DFT results

Calculations on one H2 molecule on free-standing monolayer h-BN with a ten-atom hole (two fused rings) whose 8 rim atoms each carry one H (relaxed defect has out-of-plane asymmetry, one face labeled upper, at the transition state for passing through it) with r²SCAN+rVV10 yield a height of its centre of mass above the sheet's mid-plane of 0.02 Å, a lateral distance of its centre of mass from the defect's centre of 0.29 Å, an acute angle between the molecule's axis and the sheet's normal of 29 degrees, a Bader charge of the molecule of 0.00 e, a shortest distance from the molecule's H to the sheet's H of 2.15 Å and a H-H bond length in the molecule of 0.743 Å.